Simulation summary

r2SCAN predicts that a (001) film of LiZn (about 7 Å thick, with Mg for the outermost Li) (remark: doubtful) has a N(E) within ~0.2 eV of E_F of 0.288 states/eV per atom.
PBE predicts that a neutral N vacancy in HfNbN2 (P3m1) (36-atom cell) has a N(E) within ~0.4 eV of E_F of 0.370 states/eV per atom.
r2SCAN predicts that a (001)-oriented film of ordered PtGe0.5Si0.5 (thickness: approx. 11 Å, indexing: ordered cell) has a calculated energy band gap of 0.00 eV.
PBEsol predicts that substitutional tantalum on the titanium site (Ta_Ti) in rock-salt TiC (1 of 16 replaced) has a N(E) within ~0.4 eV of E_F of 0.172 states/eV per atom.
r2SCAN predicts that substitutional iron on the chromium site (Fe_Cr) in a sheet of CrSiTe3 (1 of 6 replaced) has a lattice parameter along the a axis of 6.812 Å, a geometric thickness (center to center of the outermost atoms) of 3.476 Å, an average bond length at the dopant site (6 nearest neighbors) of 2.699 Å and a per-atom area change ΔA/A_0 of -0.577 %.
MACE-MPA-0 (machine-learned potential) gives olivine-type Al2MgS4 a ΔH_f of -1.20 eV/atom.
PBE gives a neutral tellurium antisite on the selenium site (Te_Se) in ordered Cd0.5Zn0.5Se0.5Te0.5 (R3m) (28 atoms per supercell, pure elements as reference) an E_form of 0.48 eV.
PET-OMat-S (machine-learned potential) gives ordered Cd0.5Mg0.25Zn0.25S0.5Se0.5 (Fmm2) an incompressibility of 52 GPa.
GLLB-SC gives a sheet of Sn2SSe (P21/m) (2 layers) an electron effective mass m* of 0.18 m_0.
PBEsol gives the γ-CuCl(110) surface (7.5-Å-thick slab) an avg. NN distance r_NN of 2.228 Å, a film thickness measured between the outermost atomic centers of 6.110 Å and a minimum distance between any two atoms of 2.219 Å.
PBE predicts that the WNb3Si8(010) surface (Immm) (4.1-Å-thick slab) has an avg. NN distance r_NN of 2.504 Å, a film thickness measured between the outermost atomic centers of 2.498 Å and a minimum distance between any two atoms of 2.435 Å.
WC gives the Heusler AlCo2V(110) surface (8.0-Å-thick slab) a magnetic moment per atom of 0.03 Bohr magnetons per atom.
optB86b-vdW predicts that the CdPbSSe(11-20) surface (R3m) (6.1-Å-thick slab) has an ionization energy of 5.31 eV.
HSEsol predicts that the NaCl-type BaTe(110) surface (9.8-Å-thick slab) has a calculated energy band gap of 2.18 eV.
PW91 predicts that the ordered W0.75Mo0.25Si2(010) surface (Cmmm) (7.9-Å-thick slab) (remark: doubtful: it includes the strain energy of another functional's geometry) has a γ_surf of 2.30 J m⁻².
LDA predicts that the Ga3ScC3(11-20) surface (P-6m2) (6.9-Å-thick slab) (remark: doubtful: it includes the strain energy of another functional's geometry) has a γ_surf of 0.41 J m⁻².
PBE predicts that TiHfN (Pmn21) has a lattice parameter along the a axis of 3.150 Å, a b-axis lattice constant of 5.199 Å, a length of lattice vector c of 5.121 Å, a density ρ of 9.517 g/cm^3, an avg. NN distance r_NN of 2.145 Å and a minimum distance between any two atoms of 2.106 Å.
PBEsol predicts that the (010) surface of CoAgCu3 (Imm2) (3.6 Å film) has a magnetic moment per atom of 0.36 Bohr magnetons per atom.
PBEsol gives ordered In0.5Ga0.25Al0.25As (Pmm2) a density ρ of 5.122 g/cm^3, an avg. NN distance r_NN of 2.511 Å, a lattice parameter along the a axis of 4.160 Å, a b-axis lattice constant of 8.310 Å, a length of lattice vector c of 5.870 Å and an avg. distance from As to its 4 NNs of 2.547 Å.
PBEsol predicts that the PdFe(11-20) surface (R-3m) (5.3-Å-thick slab) has a γ_surf of 2.01 J m⁻².
r2SCAN predicts that the ordered Ga0.25Al0.75As(010) surface (Cm) (6.0-Å-thick slab) (remark: doubtful: it includes the strain energy of another functional's geometry) has a γ_surf of 0.80 J m⁻².
PBEsol gives Zn substituting for Hg in Pt3Hg (Pm-3m) (1 in 8) a N(E) within ~0.4 eV of E_F of 0.857 states/eV per atom.
PBEsol gives a neutral gallium-site vacancy (V_Ga) in ordered Sc0.5Ga0.5N (R-3m) (28-atom supercell) an average outward movement of the atoms coordinating the defect site of 0.145 Å and a largest atomic shift in the host crystal of 0.151 Å.
SCAN predicts that ordered Al0.5Ga0.5Sb0.25As0.75 (Cmm2) has a mean atomic volume of 24.3 Å3/atom.
PBEsol gives the AlVLi2O4(100) surface (Pmmn) (10.1-Å-thick slab) a magnetic moment per atom of 0.25 Bohr magnetons per atom.
HSE06 gives the (11-20) surface of AlBN2 (P3m1) (7.1 Å film) a calculated E_g^dir of 3.623 eV.
optB86b-vdW gives the (110) surface of LiAsSe2 (C2/m) (10.9 Å film) an ionization energy of 5.21 eV.
PBEsol predicts that Nb substituting for Ta in Ta (Im-3m) (1 in 32) has a lattice parameter along the a axis of 3.280 Å, an average bond length at the dopant site (8 nearest neighbors) of 2.831 Å and a lattice volume change on a per-atom basis of -0.018 %.
vdW-DF2 gives the ilmenite-type NbLiO3(10-11) surface (R-3) (8.7-Å-thick slab) an electron affinity χ of 4.03 eV. Experimentally, NbLiO3 (R3c) has an electron affinity of 1.5 eV.
r2SCAN predicts that the Cu2SrSb2(100) surface (P4/nmm) (9.1-Å-thick slab) has an avg. NN distance r_NN of 2.731 Å, a film thickness measured between the outermost atomic centers of 7.372 Å and a minimum distance between any two atoms of 2.548 Å.
rev-vdW-DF2 gives a neutral Se-on-W antisite (site 3 of 3) in W3MoS4Se4 (Pmm2) (24-atom cell) an average outward movement of the atoms coordinating the defect site of 0.143 Å and a largest atomic shift in the host crystal of 0.221 Å.
PBEsol predicts that ordered InSb0.5As0.5 (P-4m2) has a density ρ of 5.638 g/cm^3, an avg. NN distance r_NN of 2.703 Å, an avg. distance from As to its 4 NNs of 2.672 Å and an avg. distance from Sb to its 4 NNs of 2.794 Å.